{"compound": "antiferrodistortive SrTiO3", "system": "La-for-Sr substitution (La_Sr), 1-in-8 replacement", "method": "GGA-PBEsol", "remark": "doubtful", "net spin moment of the cell [μB]": 0.192, "largest spin moment on one atom [μB]": 0.018}
{"compound": "Ba3Sr3SnPb2Ge3", "space_group": "C2", "method": "r²SCAN+rVV10+SOC", "remark": "doubtful: it includes the strain energy of another functional's geometry", "formation energy [eV per atom]": -0.74}
{"compound": "V3Ag2", "space_group": "Fmmm", "method": "MACE-MPA-0 (machine-learned potential)", "remark": "doubtful: it relaxed to a cell whose proportions differ from the given one's by over 8%", "volume [Å³ per atom]": 15.4}
{"compound": "Ti2Ag intermetallic", "space_group": "I4/mmm", "system": "Pt-for-Ti substitution (Pt_Ti), 1-in-18 replacement", "method": "GGA-PBEsol", "substitution energy [eV]": -0.97}
{"compound": "Ga5Al2As6Sb", "space_group": "R3m", "system": "neutral Sb interstitial (Sb_i), 42-atom supercell, referenced to the pure elements", "method": "PBEsol+D3(BJ)", "remark": "doubtful: it includes the strain energy of another functional's geometry", "formation energy [eV]": 3.04}
{"compound": "Ti3TaMn2 intermetallic", "space_group": "P4/mmm", "system": "(101) surface, 11.3 Å thick layer", "method": "GGA-PBEsol", "magnetic moment [μB per atom]": 0.17}
{"compound": "Ba4Ag3Cu intermetallic", "space_group": "Pmm2", "system": "neutral antisite Ag on the Cu sublattice (Ag_Cu), 32-atom supercell", "method": "vdW-DF2", "density of states within about 0.4 eV of the Fermi level [states/eV per atom]": 0.779}
{"compound": "La4BiAs2Te", "space_group": "P-1", "method": "GGA-PBEsol", "density of states within about 0.4 eV of the Fermi level [states/eV per atom]": 0.326}
{"compound": "thortveitite (Sc2Si2O7)", "space_group": "C2/m", "system": "Lu-for-Sc substitution (Lu_Sc), 1-in-6 replacement", "method": "SG4", "substitution energy [eV]": -0.13}
{"compound": "Mg2Zn3SSe4", "space_group": "R3m", "method": "GGA-PBEsol", "elastic constant C13 [GPa]": 37.16, "elastic constant C33 [GPa]": 107.5, "elastic constant C44 [GPa]": 15.86, "Poisson's ratio (Hill average)": 0.338, "longitudinal speed of sound in a polycrystal [km/s]": 4.516, "transverse speed of sound in a polycrystal [km/s]": 2.235}
{"compound": "Co4CuAl5 intermetallic", "space_group": "C2/m", "method": "r²SCAN", "lattice constant a [Å]": 6.972, "lattice constant b [Å]": 4.023, "lattice constant c [Å]": 8.567, "density [g/cm³]": 6.235, "mean distance to the nearest neighbour [Å]": 2.437, "mean distance from Cu to its 8 nearest neighbours [Å]": 2.487}
{"compound": "LuPt5As (lutetium platinum arsenide)", "space_group": "P4/mmm", "method": "r²SCAN", "density of states within about 0.4 eV of the Fermi level [states/eV per atom]": 0.253}
{"compound": "4H-NbSe2", "system": "P-for-Se substitution (P_Se) (site 1 of 4), 1-in-24 replacement", "method": "r²SCAN+D3(BJ)", "lattice constant a [Å]": 3.461, "lattice constant c [Å]": 25.06, "mean distance from the doped site to its 3 nearest neighbours [Å]": 2.439, "change in volume per atom [%]": -0.467}
{"compound": "MgBi2O6", "space_group": "P42/mnm", "system": "(001) surface, 9.8 Å film", "method": "GW (G₀W₀@r²SCAN)", "theoretical band gap [eV]": 2.40, "experiment": "bulk MgBi2O6 (trirutile, P42/mnm): band gap = 1.61 eV"}
{"compound": "B20 CoSi", "space_group": "P213", "system": "Al-for-Co substitution (Al_Co), dopant: Al, 6.25%", "method": "r²SCAN", "theoretical gap between filled and empty levels [eV]": 0.000}
{"compound": "B2 CoAl", "space_group": "Pm-3m", "system": "Si substituting for Al, 1 in 16", "method": "r²SCAN+SOC", "substitution energy [eV]": 0.21}
{"compound": "perovskite ZnGeO3", "space_group": "Pnma", "system": "Ag-for-Zn substitution (Ag_Zn), 1-in-8 replacement", "method": "SevenNet-0 (machine-learned potential)", "substitution energy [eV]": 3.07}
{"compound": "Hf3TiMn3Ir", "space_group": "Pmmm", "method": "GGA-PBEsol", "formation energy [eV per atom]": -0.38}
{"compound": "Sr2SiO4", "space_group": "P21/m", "system": "(100) surface, 10.4 Å thick layer", "method": "SevenNet-l3i5 (machine-learned potential)", "surface energy [J/m²]": 0.65}
{"compound": "V3W intermetallic", "space_group": "Fm-3m", "system": "neutral W vacancy defect (Va_W), 32-atom supercell", "method": "BEEF-vdW", "density of states within about 0.4 eV of the Fermi level [states/eV per atom]": 1.366}
{"compound": "kesterite Cu2ZnSnSe4", "system": "B-for-Sn substitution (B_Sn), 1-in-4 replacement", "method": "PET-OMAD-S (machine-learned potential)", "substitution energy [eV]": 1.15}
{"compound": "Y5Sc3As7P", "space_group": "R3m", "method": "PET-OMAD-S (machine-learned potential)", "shear modulus (Hill average) [GPa]": 52.12, "Young's modulus (Hill average) [GPa]": 129.1, "highest zone-centre vibration of the computed cell [cm⁻¹]": 261.3, "energy of mixing from Y5Sc3As8 and Y5Sc3P8 in the R-3m structure [meV/atom]": 3.492, "Poisson's ratio (Hill average)": 0.238, "longitudinal speed of sound in a polycrystal [km/s]": 5.332}
{"compound": "Rh5Pt4", "space_group": "I4/mmm", "system": "(001) surface, 5.8 Å film", "method": "r²SCAN", "remark": "doubtful", "density of states within about 0.2 eV of the Fermi level [states/eV per atom]": 1.694}
{"compound": "MnFe3Ni intermetallic", "space_group": "I4mm", "system": "(110) surface, 7.9 Å thick layer", "method": "MEAM (force field)", "surface energy [J/m²]": 2.02}
{"compound": "Ni3PtSi8", "space_group": "Pm-3m", "method": "r²SCAN", "formation energy [eV per atom]": -0.34}
{"compound": "Sr2Au2Sb (strontium gold antimonide)", "space_group": "Immm", "system": "(010) surface, 9.9 Å thick layer", "method": "r²SCAN", "work function [eV]": 3.59}
{"compound": "BaPdGe (barium palladium germanide)", "space_group": "P213", "system": "(001) surface, 10.1 Å thick layer", "method": "HISS", "work function [eV]": 3.01}
{"compound": "Sn4Ge6S2Te5Se3", "space_group": "Pm", "method": "optB86b-vdW", "formation energy [eV per atom]": -0.29}
{"compound": "Rh2Ni3 intermetallic", "system": "thin film exposing the (0001) face, ~10 Å slab cut parallel to {111} of the cubic parent structure, with Pt occupying the outermost Ni sites", "method": "PBEsol+SOC", "density of states within about 0.2 eV of the Fermi level [states/eV per atom]": 1.460}
{"compound": "Ti5Ga2Sn intermetallic", "space_group": "Fmmm", "system": "neutral Sn vacancy defect (Vac_Sn), 32-atom supercell, referenced to the pure elements", "method": "BEEF-vdW", "remark": "doubtful: it includes the strain energy of another functional's geometry", "formation energy [eV]": 2.81}
{"compound": "La5PAs4", "space_group": "Immm", "system": "(010) surface, 12.2 Å thick layer", "method": "HSE", "remark": "doubtful: this k-mesh is coarse for a metal", "electron affinity [eV]": 3.76}
{"compound": "AuCu4", "space_group": "I4/m", "method": "HSE", "theoretical band gap [eV]": 0.00}